Compound; Space group; Functional; ρ [g cm⁻³]; E_coh per atom [eV atom⁻¹]
HgBa2TeO6; #225; r²SCAN+rVV10; 7.75; 4.48